Simulation summary

Task: estimate the ωB97X-D3(BJ) result for gaseous ZrMeF3⁺ (doublet, cation of: trifluoro(methyl)zirconium).
Answer: ZPVE 1.055 eV, lowest harmonic wavenumber ν̃_min 51 1/cm and highest ν_harm 3216 1/cm

Task: estimate the r2SCAN+rVV10 result for Al-substituted polar orthorhombic Hf0.5Zr0.5O2 with Al on 12.5% of cation sites and 3.12% of the O sites vacant to compensate it ((111) film at 0% biaxial strain, one quasi-random Hf14Zr14Al4O62 cell) (remark: the polar phase is strongly distorted; a more distorted form of the stress-free polar phase is lower).
Answer: effective coordination number of oxygen 3.1 and mean bond length of oxygen atoms 2.086 angstrom

Task: estimate the r2SCAN+rVV10 result for the removal of one surface atom as GaCl3(g) on OH-terminated β-Ga2O3(010) (5.8 terminal and 5.8 bridging groups per nm²) after exchange of 5.8 OH groups per nm² for chlorine (1.37 nm² cell) (remark: not checked against measurements; an upper bound).
Answer: removal energy at the easiest site found, with any ligands taken from the surface 3.93 eV

Q: What does r2SCAN+rVV10 give for MeSH adsorbed on bare cubic TaN(100), distorted (coverage 0.65 per nm², intact) (remark: the thin slab distorts; the surface is metastable, as it has a lower form)?
A: The minimum S-Ta distance between adsorbate S and surface Ta is 2.62 angstrom, the largest change in S-H bond length on adsorption is 0.014 angstrom, the largest change in C-H bond length on adsorption is 0.003 angstrom and the largest change in S-C bond length on adsorption is 0.002 angstrom.

Q: What does LAK on r2SCAN geometries give for an O atom (bonded to 1 Ga and 2 Zn; 2.62 Å from the defect) at interstitial H (charge -1; as H on metal; nearest metals Zn at 1.6 Å, In at 2.1 Å, Zn at 2.1 Å, Ga at 3.0 Å and In at 3.2 Å) in amorphous InGaZnO4 of low density (4.75 g/cm³) (remark: such values missed their lab check; a learned potential made the glass; usually not the lowest form at this charge)?
A: The electric quadrupole coupling constant C_Q of the O-17 nucleus is 5.38 MHz.

Task: estimate the r2SCAN ΔSCF on r2SCAN+rVV10 geometries result for a C atom (bonded to H and C, and to Si of the surface; one of 2 alike) of intact adsorbed C2H2 on clean Si(100)-p(2×2) with buckled dimers (coverage 0.85 per nm²) (remark: not checked against measurements).
Answer: initial-state part of the C 1s shift (relative to C bonded to H and C in gaseous C2H2) 0.84 eV

Q: What does r2SCAN+rVV10 give for hydrogen interstitial embedded in the layer of an unsupported 1T-ZrS2 monolayer (remark: depends on the cell's size; the same atoms are lower as another defect; not checked against measurements)?
A: The binding energy of the free neutral atom to the sheet (positive if bound) is 0.68 eV.

Q: What does RPBE on rescaled rev-vdW-DF2 geometries give for near-surface diffusion of atomic N into the Cu(111) slab (2.0 N atoms/nm², from its most stable site on the surface to that up to 2.15 Å deep)?
A: The Ea (overall, without ZPE) is 0.60 eV.

Task: estimate the r2SCAN+rVV10 result for oxygen adsorbed on Pt(111) at a coverage of 0.25 monolayer (remark: the program warned about an electronic state; the added element's arrangement is assumed).
Answer: workfunction 5.9 eV

Task: estimate the rev-vdW-DF2 result for MoH adsorbed on Si-terminated tetragonal MoSi2(112).
Answer: nearest surface Si distance from adsorbate Mo 2.40 angstrom, nearest-neighbour distance from adsorbate Mo to surface Mo 3.17 angstrom, nearest surface Si distance from adsorbate H 1.75 angstrom and intramolecular Mo–H bond length of the adsorbed species 1.90 angstrom

Task: estimate the RPBE//r2SCAN+rVV10 result for the removal of one surface atom as NH3(g) on rearranged form of amorphous Si3N4 with NH2 and NH, after adsorbing 6.9 HCl per nm² (1.16 nm² cell) (remark: not checked against measurements; a rebuilt layer, which a real surface needn't reach; an upper bound; one patch of a glass that a learned potential made).
Answer: removal energy at the easiest site found, with any ligands taken from the surface 1.02 eV

Task: estimate the DFT-HSE06 result for the Si-on-C substitutional center near the interface of SiO2 with the polar basal planes of 4H-SiC (3.0 Å into the 4H-SiC from interface 2, the C face, (000-1), of 4H-SiC against SiO2, at a site bonded to 4 Si) (remark: one site in one model; one charge is only metastable; this method missed its lab check; includes rebonding).
Answer: ΔQ (0/-2) 8.0 amu^½ Å